Computed values

Y2Sc3N5 in C2/m by PET-MAD-S 1.6 (machine-learned potential) → VRH shear modulus G 138.5 GPa, aggregate Young's modulus Y (VRH) 323.7 GPa, Poisson's ratio (Hill) 0.168, longitudinal sound velocity v_l (polycrystalline) 8.334 km/s, transverse elastic wave velocity in the polycrystal 5.264 km/s, Θ_D (elastic) 738.9 K
Ga2TeSe in R3m by PBEsol+D3 → VRH shear modulus G 18.87 GPa, aggregate Young's modulus Y (VRH) 47.82 GPa, elastic stiffness coefficient c11 84.00 GPa, elastic stiffness coefficient c12 23.69 GPa, elastic stiffness coefficient c13 17.10 GPa
TaW5 in Cmmm by PET-OMat-S (machine-learned potential) → VRH shear modulus G 118.0 GPa, aggregate Young's modulus Y (VRH) 309.9 GPa, Poisson's ratio (Hill) 0.314, longitudinal sound velocity v_l (polycrystalline) 4.843 km/s, transverse elastic wave velocity in the polycrystal 2.524 km/s, Θ_D (elastic) 330.6 K
A15 Mo3Sn in Pm-3n by PET-OMAD-S (machine-learned potential) → VRH shear modulus G 113.3 GPa, aggregate Young's modulus Y (VRH) 290.8 GPa, elastic stiffness coefficient c11 430.5 GPa, elastic stiffness coefficient c12 120.2 GPa, elastic stiffness coefficient c44 91.58 GPa, Poisson's ratio (Hill) 0.283
Ru3WO8 in Immm by PET-OMAD-S (machine-learned potential) → VRH shear modulus G 93.40 GPa, aggregate Young's modulus Y (VRH) 249.9 GPa, highest Γ-point phonon frequency of the simulation cell 803.1 cm^-1, Poisson's ratio (Hill) 0.338, longitudinal sound velocity v_l (polycrystalline) 6.898 km/s, transverse elastic wave velocity in the polycrystal 3.415 km/s
CoCu2 in P-62m by PET-OMat-S (machine-learned potential) → VRH shear modulus G 40.51 GPa, aggregate Young's modulus Y (VRH) 111.7 GPa, elastic stiffness coefficient c11 249.8 GPa, elastic stiffness coefficient c12 119.8 GPa, elastic stiffness coefficient c13 86.05 GPa, elastic stiffness coefficient c33 303.8 GPa
BaCaBiF in P4/nmm by SevenNet-l3i5+D3(BJ) (machine-learned potential) → VRH shear modulus G 3.63 GPa, aggregate Young's modulus Y (VRH) 10.45 GPa, elastic stiffness coefficient c11 29.81 GPa, elastic stiffness coefficient c12 26.38 GPa, elastic stiffness coefficient c13 28.76 GPa, elastic stiffness coefficient c33 41.43 GPa
LaRu2In2B in P4/mmm by PET-OMat-S (machine-learned potential) → VRH shear modulus G 78.31 GPa, aggregate Young's modulus Y (VRH) 193.3 GPa, elastic stiffness coefficient c11 267.2 GPa, elastic stiffness coefficient c12 61.21 GPa, elastic stiffness coefficient c13 62.49 GPa, elastic stiffness coefficient c33 194.1 GPa